Within r2SCAN, Ni2CrSe4 in Imma (remark: metallic, and in good metals electrons carry most of the heat) is found to have a Pugh's ratio B/G of 2.25, a longitudinal speed of sound of 4.36 km s⁻¹, a transverse elastic wave velocity v<sub>t</sub> of 2.30 km s⁻¹, a Debye-averaged speed of sound of 2.57 km s⁻¹, a Debye characteristic temperature of 289 K and a minimum lattice thermal conductivity of 0.71 W/m-K.